DFT-LDA run on inverse perovskite LiSrH3 (space group Pm-3m) finished: E_f = -0.7 eV/atom
PBE+U run on rhombohedral Ba₄NiO₁₂Re₂ (space group R3m, #160) finished: E_f = -2.6 eV/atom
DFT-LDA run on trigonal As₅Ga₆P (space group P3m1, #156) (remark: doubtful: it includes the strain energy of another functional's geometry) finished: E_f = -0.3 eV/atom
r²SCAN run on In4Ga3As7 (space group R3m), R3m order with 29% unlike pairs (remark: doubtful: it includes the strain energy of another functional's geometry) finished: E_f = -0.4 eV/atom
r²SCAN run on hexagonal Ni₂SbZr (space group P6₃/mmc, #194) (remark: doubtful: it includes the strain energy of another functional's geometry) finished: E_f = -0.6 eV/atom
SevenNet-l3i5 (machine-learned potential) run on tetragonal CdO₂Sn (space group P4mm, #99) (remark: doubtful: it includes the strain energy of another functional's geometry) finished: E_f = -1.0 eV/atom
rSCAN run on trigonal C₈SiSn₇ (space group P3m1, #156) (remark: doubtful: it includes the strain energy of another functional's geometry) finished: E_f = 1.0 eV/atom
optB88-vdW run on hexagonal CdIn₂O₆Si (space group P-6m2, #187) (remark: doubtful: it includes the strain energy of another functional's geometry) finished: E_f = -1.7 eV/atom